Computed values

Calculations on the band of the bend of OH bonded to Si (the 3rd highest in wavenumber of 3 such; 3 modes per cell) at the reacting site before the step Hf-O-H* + HfCl4 → Hf-O-HfCl3* + HCl (earlier: HfCl4 binds at O-H and loses Cl as HCl, then H2O replaces the grafted group's Cl with OH, releasing HCl (three times)) on α-cristobalite SiO<sub>2</sub>(101) with a single-silanol density of 4.9 nm⁻² (1.6 nm² supercell) with rev-vdW-DF2 (remark: not checked against measurements; less sure, as it couples to atoms that were held) yield an infrared intensity (per cell, field normal to the surface) of 77 km/mol.

With PBE0-D3(BJ)//ωB97X-D3(BJ), we obtain for gaseous SiF2 (name: silicon difluoride) (remark: not checked against measurements) a vertical electron affinity of 0.32 eV and an anion vertical detachment energy of 0.62 eV.

Calculations on WF<sub>6</sub> on clean monoclinic HfO<sub>2</sub>(001) (adsorbed without dissociation, 0.95/nm²) with RPBE-D3//r2SCAN+rVV10 (remark: not checked against measurements; the surface is metastable, as it has a lower form; at best metastable, as a reacted form is lower in r2SCAN+rVV10; a bond of the surface opens) yield an adsorption energy (negative if bound) of -2.17 eV.

Calculations on HfCl4 adsorbed on a full inhibitor layer of dichlorodimethylsilane (bound by SiMe2Cl2 → SiC2H6* + 2 Cl*; 2.0 per nm²), less one molecule per cell, on bare W(110) (1.48 nm² cell) with transition-state theory on rev-vdW-DF2//r2SCAN+rVV10 (remark: not checked against measurements; the inhibitors move aside, over an unknown barrier; with estimated vibrations) yield a Arrhenius activation energy of molecular desorption (250 °C) of 2.55 eV, a log10 of the rate constant of molecular desorption in s⁻¹ (150 °C) of -12.1, a log10 of the rate constant of molecular desorption in s⁻¹ (250 °C) of -6.3 and a log10 of the rate constant of molecular desorption in s⁻¹ (350 °C) of -2.3.

Calculations on Zr(NMe2)4 adsorbed on bare Si(100), with buckled dimers (p(2×2)) (adsorbed without dissociation, 0.85/nm²) with rev-vdW-DF2//r2SCAN+rVV10 (remark: the same calculation in r2SCAN+rVV10 missed its lab check) yield an adsorption energy (negative if bound) of -3.95 eV.

With r2SCAN meta-GGA, we obtain for monoclinic (P21/c) Hf0.5Zr0.5O2 with In on 6.25% of the cation sites and Ta on 6.25% of the cation sites (stress-free, one quasi-random Hf14Zr14In2Ta2O64 cell) (remark: not checked against measurements) a shortest edge of the pseudocubic cell of 5.130 Å, a middle edge of the pseudocubic cell of 5.195 Å and a longest edge of the pseudocubic cell of 5.311 Å.

With r2SCAN meta-GGA, we obtain for a single interstitial Al atom in a-W<sub>2</sub>N (atom relaxed after insertion at the largest voids, unweighted mean over sites) (remark: a learned potential made the glass) a Bader charge of Al (at rest) of 2.10 e, a Bader volume of Al (at rest) of 5.4 Å³, a magnetic moment of Al (at rest) of 0.0 μB and a distance from Al to its nearest atom (at rest) of 1.92 Å.

Calculations on a surface Si atom (bonded to 3 Ge; 0.9 Å below the surface's top heavy atom) of clean p(2×2)-reconstructed Si<sub>0.5</sub>Ge<sub>0.5</sub>(100) surface with asymmetric dimers with r2SCAN ΔSCF on r2SCAN+rVV10 geometries (remark: one random arrangement of the alloy; less sure, as electrons probably drifted into a level that the hole pulls down) yield a core-level Si 2p3/2 binding energy (from the vacuum level, calibrated to one measured line) of 104.36 eV, a core-level Si 2p3/2 binding-energy shift (relative to the substrate's own line) of 0.15 eV and a final-state (screening) part of the Si 2p3/2 shift (relative to the substrate's own line) of -0.34 eV.